Simulation summary

quartz (SiO2) (No. 154), niobium incorporated on the silicon sublattice, charge +1, atom: Si with 4 O at 1.60 to 1.66 Å, 3.3 Å from the defect by HSE06 ΔSCF on r2SCAN geometries (remark: such values missed their lab check; the frozen core may make Si's shifts 10 to 20% too large) → Si 2p binding energy shift with respect to the pristine bulk 0.89 eV
the reaction H2* + O* → OH* + H* on Ru(0001) precovered with 11.8 O per nm², 1.02 nm² cell by r2SCAN+rVV10//rev-vdW-DF2 (remark: not checked against measurements; a stray imaginary mode, so a lower structure may lie near) → reaction energy at infinite separation of the adsorbed species -0.75 eV
Be+Hf co-substituted rocksalt AlN (cation-site fractions: 4.17% Be, 4.17% Hf), no applied stress, one SQS realization with cell contents Al44Be2Hf2N48 by HSE06 on r2SCAN+rVV10 geometries (remark: not checked against measurements) → VBO vs. wurtzite phase, anion-site alignment 0.80 eV, CBM offset from the wurtzite phase with alignment at the anions -0.16 eV
an isolated pair of neutral O and Pt atoms, lowest electronic state found, relative to the separate atoms by scalar-relativistic CCSD(T) (remark: not checked against measurements) → interatomic potential energy U(r) at r = 0.2 Å 9726.4 eV, interatomic potential energy U(r) at r = 0.25 Å 6005.3 eV, interatomic potential energy U(r) at r = 0.3 Å 3890.1 eV, interatomic potential energy U(r) at r = 0.35 Å 2597.5 eV, interatomic potential energy U(r) at r = 0.4 Å 1800.1 eV, interatomic potential energy U(r) at r = 0.45 Å 1287.0 eV
SH elimination from gaseous Sc(SH)2⁺ yielding Sc(SH)⁺ by ωB97M-V//ωB97X-D3(BJ) (remark: not checked against measurements) → 0 K dissociation energy 3.29 eV
L12 Sn3La (No. 221), after r2SCAN structural relaxation by LAK + Boltzmann transport with a constant relaxation time (remark: the same calculation in r2SCAN missed its lab check on Hall coefficients for a constant mean free path) → ordinary Hall coefficient R0 in the weak-field limit at 295 K (negative for electron-like carriers) -0.582 ×10⁻¹⁰ m³/C
oxygen vacancy near the a-Al2O3/a-InGaZnO4 interface, site with 2 In and 2 Zn neighbors in amorphous InGaZnO4, 5.1 Å away from interface 2 by HSE (remark: one site in one model; this method missed its lab check) → isotropic In-115 hyperfine coupling constant of the atom with the largest spin density, charge state +1 1230.5 MHz
GaAs, sodium incorporated on the gallium sublattice, charge -2, atom: As with 3 Ga at 2.39 Å and 1 Na at 2.60 Å, 2.6 Å from the defect by r²SCAN → QTAIM atomic charge of As in the ground state -0.79 e, As Bader charge variation ΔQ with respect to the perfect lattice -0.12 e
aqueous cleavage of the Hf-O bond of Hf(OH)3-OY(OH)2(H2O) (a cluster model of doped or mixed HfO2) by F⁻, 1 M etchant, 3 more waters treated explicitly, bond from the metal to the incoming group forms first by PBE0-D3(BJ)/SMD//B3LYP-D4 (remark: this method missed its lab check; the change with temperature is unreliable; the metal has fewer neighbors than in many solids, so may react far more easily than its film; the metal may hold too few waters; ωB97M-V's barriers on metals are below measured ones; forms with a further bridge, which can be much lower, were left out) → log10 of the Eyring rate constant per bond (s⁻¹) at 80 °C and 1 M etchant 5.3
solid C3H6Cl6Si3 (SMILES Cl[Si]1(Cl)C[Si](Cl)(Cl)C[Si](Cl)(Cl)C1), molecular solid crystallizing in P-1, primitive cell containing 2 formula units by PBE0-D4//rev-vdW-DF2 (remark: the same calculation in rev-vdW-DF2 missed its lab check on differences between like compounds; melting and decomposition are ignored) → log10 of the 25 °C saturation vapor pressure in Pa -1.5, log10 of the 75 °C saturation vapor pressure in Pa 0.9, log10 of the 125 °C saturation vapor pressure in Pa 2.8, log10 of the 175 °C saturation vapor pressure in Pa 4.2, sublimation temperature at 1 Torr vapor pressure 379 K
amorphous In-Ga-Zn-O (In:Ga:Zn = 10:1:1), O atom (bonded to 2 In and 1 Zn; 3.11 Å from the defect) at interstitial H (charge +1; as a hydroxyl; nearest metals In at 2.5 Å, In at 2.7 Å, Zn at 2.7 Å, In at 2.9 Å and In at 3.1 Å) by r²SCAN (remark: not checked against measurements; a learned potential made the glass; without the cell's charged background, about 0.2 eV higher per unit of positive charge; with the core hole its sign may differ) → initial-state chemical shift of the O 1s binding energy from its mean in the defect-free film 0.03 eV, defect-induced initial-state shift in the O 1s binding energy of the same atom 0.50 eV
gas-phase dissociative ionization e⁻ + Si(iPr)F2 → SiF2 + iPr⁺ + 2 e⁻ by CCSD(T)//ωB97X-D3(BJ) (remark: not checked against measurements) → reaction threshold energy from thermochemistry at 0 K 8.88 eV
Re6 cluster on W(110), most stable structure located, not reacted with the substrate by r2SCAN+rVV10 (remark: this method missed its lab check) → binding energy per atom relative to isolated adatoms (positive = bound) 0.25 eV, energy per atom relative to the bulk metal 0.75 eV, cohesive energy per atom of the adsorbed cluster, including its bonding to the surface, vs. free atoms (positive = bound) 7.21 eV, energy to split into supported clusters of 4 and 2 atoms 1.08 eV, energy to split into supported clusters of 3 and 3 atoms 1.19 eV
amorphous InGaZnO4 of low density (5.53 g/cm³), O atom (neighbours Zn at 1.98 Å (which has 4 O), Zn at 1.99 Å (4 O), In at 2.08 Å (5 O), In at 2.38 Å (4 O); 3.69 Å from the defect) at an O vacancy holding one H (charge -1; as H on metal; the missing O was bonded to 3 In and 1 Zn; nearest metals In at 1.7 Å, Zn at 2.0 Å, In at 2.5 Å, In at 2.7 Å and In at 2.8 Å) by HSE06 on r2SCAN geometries (remark: such values missed their lab check; a learned potential made the glass; it may ionize in a larger cell; metals trap two of the electrons, and in HSE06 such forms are almost never as stable as charge +1) → oxygen-17 quadrupolar coupling C_Q 3.00 MHz, quadrupolar asymmetry 0.24
Al(CH3)3* → Al(CH3)2* + CH3* on Mo(110) precovered with 10.7 F atoms/nm², lateral cell area: 1.12 nm² by r2SCAN+rVV10//rev-vdW-DF2 (remark: the same calculation in rev-vdW-DF2 missed its lab check on clean surfaces' barriers; the layer has a lower arrangement that the search missed; the saddle has no imaginary mode on a rigid slab; the layer rearranges into a higher form than its reference, and a lower one may exist) → transition-state energy referenced to the vapour-phase reactant -1.48 eV
Si, pair made of aluminum at a substitutional site and iron in an interstitial position, charge 0, spin 3/2, about Cs symmetry, nucleus: Fe with 9 Si at 2.45 to 2.80 Å and 1 Al at 2.46 Å, part of the defect and with the most spin by HSE (remark: transition-metal guests' couplings missed their lab check; the orbital term is left out, and may be large) → isotropic ⁵⁷Fe hyperfine coupling constant A_iso -14.8 MHz, b(⁵⁷Fe) in A∥ = a + 2b 2.27 MHz